aluminum nitride (AlN), point defect Mo_Al, charge +3 / HSE06 (remark: from a small supercell, whose images affect the defect strongly) / on-site force constant of Mo along the softest direction 40.3 eV/Å² / middle eigenvalue of the on-site force-constant matrix of Mo 48.7 eV/Å² / largest eigenvalue of the on-site force-constant matrix of Mo 48.8 eV/Å²
elementary step Al(CH₃)F₂* + * → AlF₂* + CH₃* on Al-terminated Al₃Ti(110) / rev-vdW-DF2 (remark: this method puts whole depositions too far uphill) / ΔE_rxn (species adsorbed separately) 0.58 eV
aqueous etch step in which H₃PO₄ breaks the Si-O bond of the Ga-silicate cluster Si(OH)₃-OGa(OH)₂(H₂O), 3 further explicit waters, etchant at 1 mol/L, associative path / LC-ωPBE-D3(BJ)/SMD//B3LYP-D4 (remark: this method missed its lab check; in ωB97M-V/SMD it lies below a neighboring minimum, so is no barrier from that side; includes the metal's uptake of water; the metal may hold too few waters; forms with a further bridge, which can be much lower, were left out) / ΔG of TS2 vs. separated reactants (Si–O cleavage, 25 °C) 30.6 kJ mol⁻¹
Cl⁻ coordination to aqueous [VCl₅(H₂O)] forming [VCl₆]⁻ with loss of H₂O / PBE0-D3(BJ)/SMD//B3LYP-D4 with 12 explicit outer waters (remark: the same calculation in ωB97M-V/SMD missed its lab check; the method's mean absolute error on like measurements is 2.2 log units; a species often fell apart among outer waters) / log K for binding at 25 °C -3.5
gaseous ZrF, name: zirconium monofluoride / CCSD(T)//ωB97X-D3(BJ) (remark: a ground state's spin is unsure) / first vertical ionization energy 6.92 eV
CHCO* → CHC* + O* on Rh(111) / rev-vdW-DF2 (remark: not checked against measurements) / ΔE_rxn (species adsorbed separately) 0.22 eV
gas-phase dissociation Sr(allyl)⁺ → Sr⁺ + allyl / ωB97M-V//ωB97X-D3(BJ) (remark: not checked against measurements) / 0 K dissociation energy 2.34 eV
4H-SiC(0001), with one H on each top Si atom, etch step (*C)3SiH + HF(g) → (*C)2SiHF + *CH (HF breaking the Si-C back bond), 0.98 nm² cell / r²SCAN+rVV10 (remark: on the hexagonally stacked one of this polytype's two terraces) / Si-F distance at the transition state (a bond that the reaction forms) 1.90 Å / C-H distance at the transition state (a bond that the reaction forms) 1.40 Å / scissile F–H bond length in the transition structure 1.13 Å / scissile Si–C bond length in the transition structure 2.18 Å / lower bound on the wavenumber of the unstable (imaginary) mode at the TS 827 cm^-1
NH₃* dissociation to NH₂* + H* on Br/Mo(110) with 6.2 Br atoms/nm², 1.12 nm² cell / RPBE//rev-vdW-DF2 (remark: any barrier to entering the layer is left out) / transition-state energy referenced to the vapor-phase reactant 0.60 eV
cubic yttria in Ia3̄, Va_O–Va_O complex, charge +1, spin 1/2, about C2 symmetry, nucleus: O with 4 Y at 2.18 to 2.35 Å, 5.45 Å from the atom with the most spin, mean of 2 alike / HSE06 / p-orbital spin population in the atom's PAW sphere 0.004 electrons
gaseous ZrH2Cl⁺, singlet, cation of: chlorodihydridozirconium / ωB97X-D3(BJ) / energy of zero-point vibrations 0.347 eV
a-InGaO (In:Ga = 3:1), O atom (bonded to 3 Ga at 1.87 to 1.98 Å), defect-free, quenched sample 1 / HSE06 on r²SCAN geometries (remark: such values missed their lab check; a learned potential made the glass) / C_Q (e²qQ/h) of ¹⁷O 3.92 MHz
pristine surface of amorphous InGaZnO₄, O atom (bonded to C, and to Zn of the surface) of intact adsorbed dicobalt hexacarbonyl tert-butylacetylene, coverage 0.86 per nm² / PBEsol ΔSCF on r²SCAN+rVV10 geometries (remark: its lab check passed, but had no case like this; one small patch, and a learned potential made the glass) / O 1s core-electron binding energy (CEBE) from the adsorbate-free substrate's vacuum level on a scale anchored to one measured line 539.58 eV / oxygen 1s core-electron binding energy shift (ΔCEBE) from the same level in the substrate 3.50 eV
vacuum-separated HfO₂ (1̄11) slab containing 3 cation layers and constructed from the monoclinic structure (space group P21/c), with 4 H2O taken up on each face per 44 Å² cell / r²SCAN+rVV10 (remark: this method missed its lab check) / surface formation energy (mean of both faces, relative to the crystal and free H2O at 0 K) -0.40 J/m^2 / adsorption energy per H₂O relative to the bare film (negative if favorable) -1.291 eV
amorphous HfAl2O5, reaction Hf-O + HF → Hf-F + H-O of one molecule with one Hf-O bond, at one 2.07 Å bond picked for a low product, with the attacked Hf bonded to 7 O, and the leaving O to 2 Al and 1 Hf at angles of 103° and 104° to the bond, in the product / r²SCAN+rVV10 (remark: a learned potential made the glass; other bonds change too; the molecule splits at another bond first; the attacked bond doesn't fully break) / Hf···O separation of the attacked centre and the leaving atom 2.10 Å / distance between the attacked Hf and the F of the molecule 1.96 Å / distance d(F–H) between the molecule's F and the H being transferred 3.20 Å / distance d(O–H) between the leaving and transferred atoms 0.99 Å
magnesium oxide (MgO), point defect P_O, charge +2, spin 1/2, about C2 symmetry, nucleus: O with 6 Mg at 2.08 to 2.14 Å, 3.22 Å from the atom with the most spin, mean of 2 alike / HSE06 (remark: this charge is never the stable one) / smallest-magnitude principal value of the ¹⁷O hyperfine tensor -2.67 MHz / ¹⁷O principal hyperfine coupling constant (middle by magnitude) -2.69 MHz / principal component of A(¹⁷O) with the largest absolute value -12.6 MHz / core spin-polarisation contribution to A_iso(¹⁷O) 2.56 MHz